We ran PBE+D3(BJ) on a two-dimensional (2D) nanosheet of BN (boron nitride) and found that its ΔEf is -1.25 eV atom⁻¹.

We ran r2SCAN meta-GGA on Al3As2Sb (space group No. 8) (using the Ga3As2Sb cell parameters) and found that its avg. NN distance rNN is 2.486 Å and its mean distance between the aluminum site and the 4 closest atoms is 2.524 Å.

When BaSrNb2O6 (space group Fm-3m) (+1.5% biaxial strain in the (001) plane, other dimensions held) is calculated with DFT-LDA, the avg. NN distance rNN is 2.190 Å, the minimum distance from Nb to its nearest neighbors is 2.007 Å and the first-shell Nb bond distance (max.) is 2.037 Å.

When c-boron monophosphide (-1.5% [111] uniaxial strain) is calculated with PET-OMat-S (machine-learned potential), the lowest zone-center optical phonon frequency (negative if imaginary) is 803.5 cm^-1.